1. cubic Ta in Im-3m, randomly placed interstitial O atoms, 12.0 defects per 100 lattice sites: r2SCAN on PBEsol geometries approximate Ta share of the projected DOS at the Fermi level 100 %, approximate O share of the projected DOS at the Fermi level 0.0 %
2. cubic Mo3Al in Pm-3n, randomly placed Mo vacancies, 16% of Mo sites, equivalent to 12.0 per 100 total lattice sites: r2SCAN on PBEsol geometries approximate Al share of the projected DOS at the Fermi level 2 %, approximate Mo share of the projected DOS at the Fermi level 98 %
3. orthorhombic NiSi in Pnma, randomly placed interstitial H atoms, 6.2 defects per 100 lattice sites: r2SCAN on PBEsol geometries approximate Ni share of the projected DOS at the Fermi level 80 %, approximate Si share of the projected DOS at the Fermi level 20 %, approximate H share of the projected DOS at the Fermi level 0.0 %
4. cubic NiSi2 in Fm-3m, randomly placed Si atoms on Ni sites, 17% of Ni sites, equivalent to 5.8 per 100 total lattice sites: r2SCAN on PBEsol geometries (remark: a cell changed shape, which a film might not allow) approximate Ni share of the projected DOS at the Fermi level 58 %, approximate Si share of the projected DOS at the Fermi level 42 %
5. hexagonal TaN in P-6m2, randomly placed O atoms on N sites, 24% of N sites, equivalent to 11.8 per 100 total lattice sites: r2SCAN on PBEsol geometries approximate Ta share of the projected DOS at the Fermi level 90 %, approximate N share of the projected DOS at the Fermi level 6 %, approximate O share of the projected DOS at the Fermi level 5 %